First-principles data

| Crystal | Space group | Theory | Atomic volume [Å³ per atom] |
|---|---|---|---|
| GeN2O8Sr | No. 12 | HSE06 | 11 |
| Nb4SSe7 | No. 160 | HSE06+D3(BJ) | 20 |